First-principles data

Compound	Space group	System	Theory	Remark	Result
Ga-Zn-O in the amorphous phase (Ga:Zn at. ratio 1:1)	-	O atom (neighbours Ga at 1.86 Å (which has 3 O), Ga at 1.88 Å (4 O), Zn at 1.95 Å (4 O); 3.01 Å from the defect) at an O vacancy (charge +1; the missing O was bonded to 1 Ga and 2 Zn; nearest metals Ga at 1.6 Å, Zn at 1.8 Å, Zn at 2.3 Å, Ga at 3.1 Å and Ga at 3.5 Å)	LAK on r2SCAN geometries	not checked against measurements; a learned potential made the glass; this form is never the stable one in HSE06	isotropic ¹⁷O hyperfine coupling -40.9 MHz; principal ¹⁷O hyperfine value (smallest in size) -24.2 MHz; principal ¹⁷O hyperfine value (middle in size) -24.6 MHz; principal ¹⁷O hyperfine value (largest in size) -74.1 MHz
In-Zn-O in the amorphous phase (In:Zn at. ratio 1:3)	-	O atom (bonded to 1 In and 3 Zn at 1.96 to 2.08 Å), melt-quench model no. 1, without defects	r2SCAN with semicore states	such values missed their lab check; a learned potential made the glass	quadrupole coupling C_Q of ¹⁷O 2.76 MHz
amorphous SiO2 with 4.1 OH per nm²	-	surface Si atom (bonded to 3 O, and to O of the adsorbate; 1.3 Å below the adsorbate-free surface's top heavy atom) beside reacted acetone (inserted into a surface Si-O bond), coverage 0.69 per nm²	r2SCAN+rVV10	one small patch, and a learned potential made the glass; the surface is metastable, as it has a lower form; other products may be lower	shortest bond length Si-O 1.60 Å; longest bond length Si-O 1.64 Å; bond length Si-O (to the adsorbate) 1.63 Å
free pair of neutral cobalt and iridium atoms	-	lowest state found, E(AB) − E(A) − E(B)	scalar-relativistic PBE0	not checked against measurements; lacks spin-orbit coupling, which matters here	interaction energy (1.6 Å apart) 4.474 eV; interaction energy (1.8 Å apart) -0.417 eV; interaction energy (2 Å apart) -1.828 eV
V_O defect in the interface region of a-SiO2 on a-InGaZnO4	-	5.9 Å into the amorphous SiO2 from interface 2, total charge 0, reaction: Si-Si + HF → Si-F + H-Si	r2SCAN + harmonic transition-state theory	one path at one site in one model; may include a change elsewhere in the stack; only H's modes are counted; no tunnelling; not checked against measurements	kinetic isotope effect on the reverse rate, hydrogen over deuterium (at 125 °C) 2.5; kinetic isotope effect on the reverse rate, hydrogen over deuterium (at 400 °C) 1.8
the product complex of the gas-phase reaction Hf(CH3)2Cp2 + SiH(OSiH3)3 → HfH(CH3)Cp2 + Si(CH3)(OSiH3)3	-	singlet; second reactant: a molecular model of a hydride; surface modeled: silica	ωB97X-D3(BJ)	-	entropy at 298 K and 1 bar relative to the separated reactants -189.5 J/(mol K); total Hirshfeld charge on the first reactant's atoms 0.18 e
NiSi2 (nickel disilicide)	Fm-3m	stoichiometric compound	RPBE + transition-state theory with r2SCAN vibrations	the same calculation in r2SCAN missed its lab check on diffusion in compounds; which defect holds an off-stoichiometry is unsure; leaves out a mechanism that could be faster	Arrhenius activation energy at 300 °C of the net-transport (not tracer) diffusivity of Si 1.89 eV; log10 of the net-transport (not tracer) diffusivity of Si in cm²/s at 100 °C -27.1; log10 of the net-transport (not tracer) diffusivity of Si in cm²/s at 300 °C -18.1; log10 of the net-transport (not tracer) diffusivity of Si in cm²/s at 400 °C -15.6
In-Zn-O in the amorphous phase (In:Zn at. ratio 1:1)	-	Zn atom (bonded to 4 O; 2.67 Å from the defect) at interstitial H (charge -1; as a hydroxyl; nearest metals In at 2.6 Å, In at 2.6 Å, Zn at 2.7 Å, In at 2.7 Å and In at 2.9 Å)	r2SCAN meta-GGA	such values missed their lab check; a learned potential made the glass; it may ionize in a larger cell; metals trap two of the electrons, and in HSE06 such forms are almost never as stable as charge +1	quadrupole coupling C_Q of ⁶⁷Zn 23.6 MHz; field-gradient asymmetry η 0.32
ZrNiAl	P-62m	r2SCAN structure	r2SCAN + Boltzmann transport with a constant relaxation time	this method missed its lab check on Hall coefficients for a constant mean free path; so anisotropic that a polycrystal's value can lie far from the mean	ordinary weak-field Hall coefficient at 295 K (negative if electron-like) (field along a) -2.21 ×10⁻¹⁰ m³/C; ordinary weak-field Hall coefficient at 295 K (negative if electron-like) (field along c) 48.5 ×10⁻¹⁰ m³/C; ordinary weak-field Hall coefficient at 295 K (negative if electron-like) (averaged over directions) 14.7 ×10⁻¹⁰ m³/C
amorphous TiO2 with 4.1×10¹⁴ OH/cm²	-	reaction O-H* + Hf(MeCp)2Me(OMe) → O-Hf(MeCp)2(OMe)* + CH4 (Hf(MeCp)2Me(OMe) = methoxo(methyl)bis(methylcyclopentadienyl)hafnium), surface cell area 1.46 nm²	r2SCAN+rVV10	not checked against measurements; one patch of a glass that a learned potential made	reaction energy (from the separated reactants to the adsorbed products) -3.21 eV; reaction energy (from the separated reactants to the separated products) -2.91 eV; desorption energy of the gaseous product 0.30 eV
Si vacancy on the Os/Si-terminated (110) surface of CsCl-type OsSi	-	ideal bulk-truncated surface	PBEsol + transition-state theory with r2SCAN vibrations	the same calculation in r2SCAN missed its lab check on pure metals' adatoms; this ideal face wouldn't be stable in equilibrium	log10 of the defect's own diffusion coefficient in cm²/s at 300 °C (along [001]) -7.6; log10 of the surface mass-transport diffusivity δD in cm³/s at 100 °C (along [001], stoichiometric crystal) -52.5; log10 of the surface mass-transport diffusivity δD in cm³/s at 300 °C (along [001], stoichiometric crystal) -37.4; log10 of the surface mass-transport diffusivity δD in cm³/s at 400 °C (along [001], stoichiometric crystal) -33.3
non-crystalline In–Ga–Zn oxide with [In]:[Ga]:[Zn] = 2:1:2	-	O atom (of a hydroxyl; neighbours Zn at 2.09 Å (which has 4 O), In at 2.19 Å (6 O), In at 2.20 Å (6 O); H at 0.998 Å; 1.0 Å from the defect) at interstitial H (charge +1; as a hydroxyl; nearest metals In at 2.6 Å, Zn at 2.7 Å, In at 2.7 Å, In at 2.7 Å and In at 2.8 Å), 1 eV smearing, energy calibration from the experimental ZnO peak position	LAK with a full core hole on r2SCAN geometries	not checked against measurements; a learned potential made the glass	peak cross-section of the O K-edge absorption (1st of 2 peaks) 0.65 Mb; peak cross-section of the O K-edge absorption (2nd of 2 peaks) 1.52 Mb